Q: What does vdW-DF3-opt1 give for Ti3CuPt2 (P4/mmm)?
A: The electronic density of states near the Fermi level (within about 0.4 eV) is 1.109 states/eV per atom.